We ran PBEsol + defect scattering theory on dizirconium silicide (space group No. 140) (remark: not checked against measurements; this defect holds the excess only below a site fraction of about 2e-09 at 400 °C) and found that its residual resistivity per at.% of excess Zr (dilute limit, with Si vacancy as the compensating defect) is 20.0 μΩ cm.
We ran r2SCAN + defect scattering theory on Zr4Al3 (space group No. 191) (remark: not checked against measurements) and found that its residual resistivity per at.% of excess Zr (dilute limit, with Zr on Al's site as the compensating defect) is 53.4 μΩ cm and its residual resistivity per at.% of excess Al (dilute limit, with Al on Zr's site as the compensating defect, at the 2d Zr site) is 19.5 μΩ cm.